- In-Ga-O in the amorphous phase (In:Ga at. ratio 2:1), Ga atom (bonded to 4 O; 3.04 Å from the defect) at interstitial H (charge -1; as H on metal; nearest metals In at 1.8 Å, Ga at 2.5 Å, Ga at 2.8 Å, Ga at 2.9 Å and Ga at 3.0 Å): r²SCAN (remark: such values missed their lab check; a learned potential made the glass; usually not the lowest form at this charge; includes a lasting rearrangement of the glass) quadrupole coupling C_Q of ⁷¹Ga 22.5 MHz, field-gradient asymmetry η 0.81
- clean (100) facet of TiN, ordered monolayer of the carboxylic acid C13H23F3O2 (R-COOH → RCOO* + ½ H2, R = 12,12,12-trifluorododecyl), 3.74 molecules per square nanometre, with 1 in the computational cell: rev-vdW-DF2 (remark: not checked against measurements) reaction energy per molecule (from the uncoated surface and the gas, negative if favourable) -3.17 eV, reaction energy per area (from the uncoated surface and the gas, negative if favourable) -11.9 eV/nm², work function of the uncoated surface 3.20 eV
- HfO2:Ti (Pca2₁, Ti on 6.25% of cation sites), lattice-matched to the polar phase's (001) plane under 0% biaxial strain, own minimum-energy orientation, cation disorder from a single Hf30Ti2O64 SQS: r²SCAN (remark: not checked against measurements) energy relative to the polar Pca21 film 0.0 meV per formula unit
- non-crystalline In–Ga–Zn oxide with [In]:[Ga]:[Zn] = 3:1:1, Zn atom (bonded to 4 O at 1.91 to 1.96 Å), defect-free, melt-quenched sample 6: r2SCAN with semicore states (remark: such values missed their lab check; a learned potential made the glass) quadrupole coupling C_Q of ⁶⁷Zn -13.4 MHz
- isolated Au adatom on strained Pt(111) (in-plane ε_xx = ε_yy = −1.5%): transition-state theory on RPBE with r2SCAN+rVV10's prefactor (remark: not checked against measurements; only a scale, as the barrier is under 3 kT) rate per path of hopping in the easiest direction (400 °C) 1.1e+11 s⁻¹
- Mn substituting for Ru at the Σ5 (210)[001] symmetric tilt grain boundary in RuAl with the CsCl structure, one impurity atom per 1.19 nm²: RPBE (remark: not checked against measurements) segregation energy from a substitutional site in bulk RuAl (negative if bound) (most stable site) -0.59 eV
- 3C-SiC, B–C complex (B_Si–C_Si), lowest-energy structure taken separately for each charge: HSE06 (remark: not checked against measurements) change in formation energy at a hydrostatic volume change of -1.5% (charge +1, Fermi level at the valence band top) -286 meV, change in formation energy at a hydrostatic volume change of +1.5% (charge +1, Fermi level at the valence band top) 271 meV, change in formation energy at -2% biaxial strain in the (001) plane in the most favourable orientation (charge +1, Fermi level at the valence band top) -639 meV, change in formation energy at +2% biaxial strain in the (001) plane in the most favourable orientation (charge +1, Fermi level at the valence band top) 518 meV, change in formation energy at -1% strain under uniaxial stress along [110] in the most favourable orientation (charge +1, Fermi level at the valence band top) -109 meV, change in formation energy at +1% strain under uniaxial stress along [110] in the most favourable orientation (charge +1, Fermi level at the valence band top) 79 meV
- P_Si + H near the Si3N4/Si(001) interface, in the silicon, 9.3 Å away from interface 1: HSE06 (remark: one site in one model; the passivant doesn't stay bonded at the defect; not checked against measurements) binding energy (positive if bound) relative to interstitial H 8.5 Å into the Si (Fermi level at the VBM of Si) -0.49 eV
- near-interfacial H_i defect in an a-Y2O3/a-SiO2 stack, 5.6 Å into the amorphous Y2O3 from interface 2, bonded to 1 O + 1 Y at charge +1, bonded to 4 Y at charge -2, Fermi level at the VBM of amorphous Y2O3, against H2 molecules: HISS (remark: one site in one model; the H stays a proton, with its electrons on the stack's own atoms; not checked against measurements) formation energy (charge 0) 1.10 eV
- oxygen vacancy near the interface between nitrided SiO2 and the polar faces of 4H-SiC, 5.6 Å into the amorphous SiO2 from interface 1, the Si face, (0001), of 4H-SiC against nitrided SiO2, total charge 0, reaction: Si-Si + HF → Si-F + H-Si: r²SCAN (remark: one path at one site in one model; may include a change elsewhere in the stack; not checked against measurements) energy of the initial state relative to the neutral site alone and HF in the gas -0.37 eV, energy of the final state relative to the neutral site alone and HF in the gas -3.03 eV
- orthorhombic Hf0.5Zr0.5O2(100) on amorphous SiO2, O atom (bonded to 1 Si at 1.64 Å, 1 Zr at 2.18 Å and 1 Hf at 2.27 Å; 2.9 Å from the defect's centre; 0.1 Å into the orthorhombic Hf0.5Zr0.5O2 from the interface) at an O vacancy with added Cl (charge -1; 0.1 Å into the amorphous SiO2 from the interface) in a stack: HSE06 ΔSCF (remark: atoms' shifts narrowly missed their lab check; one small model of the interface; the alloy is an ordered stand-in; includes a wider rearrangement of the stack; atoms move off their sites) core-level O 1s binding-energy shift (relative to the mean line inside the orthorhombic Hf0.5Zr0.5O2 without the defect) 0.36 eV
- ordered Hf0.5Zr0.5O2 [Pc], C–Ti complex (C_O–Ti_Hf), polar orthorhombic phase, Hf and Zr in alternate (001) planes, charge -1, spin 1/2, on the O site with 2 Hf and 1 Zr at a mean 2.11 Å, about C1 symmetry, nucleus: C with 1 Ti at 1.90 Å, 1 Hf at 2.25 Å and 1 Zr at 2.27 Å, part of the defect and with the most spin: r2SCAN on HSE06 geometries (remark: this charge is never the stable one) net spin on the atom (in its Voronoi cell) 0.668 electrons
- reaction Rh(CH2CHCHCH2)(Cp)* → Rh(CH2CHCHCH)(Cp)* + H* on Rh(111) precovered with 12.7 H per nm², 1.57 nm² of surface per periodic cell: rev-vdW-DF2 (remark: this method missed its lab check on clean surfaces' barriers; an adsorbate's ring lies on the surface, and has nearly left its metal; an adsorbed state may be short-lived) activation barrier from the adsorbed reactant 1.13 eV
- HF2⁻ attack on a Si(OH)3-OSi(OSiH3)3 cluster representing SiO2 with Si–O bond rupture in aqueous medium, 3 extra explicit H2O, [etchant] = 1 M, associative pathway: ωB97M-V/SMD//B3LYP-D4 (remark: this method missed its lab check) Gibbs energy of the reactant complex relative to the separated reactants (25 °C) 8.4 kJ/mol, Gibbs energy of the first transition state relative to the separated reactants (Si-F forms and H transfer, 25 °C) 47.8 kJ/mol, Gibbs energy of the first intermediate relative to the separated reactants (adduct, 25 °C) 24.0 kJ/mol, Gibbs energy of the second intermediate relative to the separated reactants (adduct, 25 °C) 29.1 kJ/mol, Gibbs energy of the third transition state relative to the separated reactants (Si-O breaks, 25 °C) 34.4 kJ/mol, Gibbs energy of the product complex relative to the separated reactants (25 °C) 5.4 kJ/mol
- monoclinic HfO2 [P21/c], vanadium (V, which isn't a vacancy) on Hf's site, charge -1, spin 1, about C1 symmetry, nucleus: O with 3 Hf at 2.12 to 2.22 Å and 1 V at 2.15 Å, 2.15 Å from the atom with the most spin: r2SCAN on HSE06 geometries quadrupole coupling eQVzz/h of ¹⁷O -1.09 MHz, net spin on the atom (in its Voronoi cell) 0.012 electrons
- AlN, Mg–Y complex (Mg_Al–Y_Al), +1 charge state, S = 1, near-C1 symmetry: r2SCAN on HSE06 geometries net spin on all the Al atoms 0.00 electrons, net spin on all the Mg atoms 0.03 electrons, net spin on all the N atoms 1.93 electrons, net spin on all the Y atoms 0.05 electrons